Computed values

PbCaTe2 [P4/mmm]
functional: WC
calculated widest gap near the Fermi level: 1.048 eV
calculated gap between filled and empty levels: 1.048 eV

Hf3Se5Te [R3], two-dimensional (2D) nanosheet, 2 monolayers
functional: PBE+D3(BJ)
cleavage energy: 0.44 J/m2

MgZn4O5 [I-4], neutral O interstitial, 30-atom cell, from the pure elements
functional: DFT-PBE
remark: doubtful: it includes the strain energy of another functional's geometry
formation energy: 1.74 eV

GaIn3Te2Se2 [Cm], two-dimensional (2D) nanosheet, 2 monolayers
functional: PBE+D3
remark: doubtful
electron affinity: 4.49 eV

TiAl [C2/m], (001) surface, 4.3 Å film
functional: DFT (LDA)
work function: 4.02 eV

(110) ordered Hf0.5Ti0.5C surface [P4/mmm], thickness t = 8.9 Å
functional: DFT-PBEsol
mean distance to the nearest neighbour: 2.176 Å
distance between the film's outermost nuclei: 6.825 Å
shortest distance between two atoms: 2.075 Å

ordered Cd0.8Zn0.2Te [Cm], Sb substitutional on Te (site 5 of 5), on 1 of 15 sublattice sites
functional: MACE-MPA-0 (machine-learned potential)
substitution energy: 1.14 eV

inverse Heusler RuMn2Si
functional: DFT-PBEsol
remark: doubtful
volume: 11.7 Å³/atom

alpha-WP2
functional: DFT (r2SCAN)
density of states within about 0.2 eV of the Fermi level: 0.269 states/eV per atom

(11-20) AlYO3 surface [R-3c], thickness t = 10.5 Å
functional: DFT-PBEsol
surface energy: 1.44 J/m2

(11-20) CdSiCS surface [P3m1], thickness t = 10.0 Å
functional: AM05
remark: doubtful: it includes the strain energy of another functional's geometry
surface energy: 0.43 J/m2

Sn2TiS6 [C2/m], two-dimensional (2D) nanosheet, 1 monolayer
functional: DFT (r2SCAN)
electron affinity: 5.81 eV

(10-10) WZ GaAs surface, thickness t = 6.9 Å
functional: HSE06@PBE
ionization potential: 5.29 eV
lab value: GaAs (F-43m): ionisation energy 5.4 eV (clean surface prepared in UHV, approximate)

(100) NbTaO5 surface [Pmn21], thickness t = 5.8 Å
functional: DFT-PBE
ionization potential: 6.19 eV

Ge4H, two-dimensional (2D) nanosheet
functional: BLYP
ionization potential: 4.16 eV

L10 FePt [P4/mmm], neutral Fe-on-Pt antisite, under +1.6% of biaxial strain in the (001) plane, 32-atom cell, Fe-rich
functional: DFT-PBE
formation energy: 0.40 eV

LiSrSb [Pnma], (010) surface, 4.7 Å film
functional: DFT-PBEsol
electron affinity: 2.48 eV

Na2Cu2TeO6 [C2/m], neutral Cu vacancy, 33-atom cell
functional: DFT-PBEsol
calculated widest gap near the Fermi level: 0.794 eV
calculated gap between filled and empty levels: 0.000 eV

TiGeSi, thin (001)-oriented layer, ~9 Å thick, indexed on the ordered crystal's axes, outermost Ge replaced by V
functional: DFT-PBEsol
mean distance to the nearest neighbour: 2.497 Å
height between the outermost atoms: 6.996 Å
distance from a replaced site to the nearest atom of the rest of the film: 2.447 Å

Zn2PBr [P3m1], sheet, 1 layer
functional: hybrid DFT (HSE06)
calculated band gap: 1.21 eV

(100) Cu2LaSi2 surface [I4/mmm], thickness t = 8.3 Å
functional: DFT-PBE
mean distance to the nearest neighbour: 2.529 Å
distance between the film's outermost nuclei: 6.382 Å
shortest distance between two atoms: 2.359 Å

(010) NiPtSi2 surface [Pmc21], thickness t = 17.3 Å
functional: DFT-PBEsol
mean distance to the nearest neighbour: 2.316 Å
distance between the film's outermost nuclei: 16.02 Å
shortest distance between two atoms: 2.262 Å

Re2Nb2TaSc [Imm2]
functional: DFT-PBE
volume: 18.1 Å³/atom

(11-20) PtLi surface [P-6m2], thickness t = 5.5 Å
functional: DFT-PBEsol
remark: doubtful
density of states within about 0.2 eV of the Fermi level: 0.293 states/eV per atom